## hydroxylated monoclinic HfO2(-111), with 2.3 terminal OH and 2.3 bridging OH per nm², surface Hf atom (bonded to 6 O, and to S of the adsorbate; 1.8 Å below the adsorbate-free surface's top heavy atom) beside intact adsorbed EtSH, coverage 0.76 per nm²
HSE06 ΔSCF on r2SCAN+rVV10 geometries results
remark: its lab check passed, but had no case like this; less sure for a transition metal in a compound
core-level Hf 4f7/2 binding-energy shift (relative to the substrate's own line): 0.12 eV